Sn3CdSSe3 in R3m
functional: DFT (PBEsol)
average volume per atom: 24.7 A^3/atom

InAlAsBi in Pmmn, no. 59
functional: PET-OMAD-S (machine-learned potential)
average volume per atom: 23.9 A^3/atom

ScGa2AlO6 in C2/m
functional: DFT (PBEsol)
average volume per atom: 10.1 A^3/atom

YCu4Ga in Cmmm
functional: DFT (r2SCAN)
average volume per atom: 15.0 A^3/atom